{"formula": "ZrIr2Cu", "sg": "P4/mmm", "case": "neutral C interstitial, 32-atom cell, from the pure elements", "xc": "SevenNet-l3i5 (machine-learned potential)", "defect formation energy [eV]": 0.71}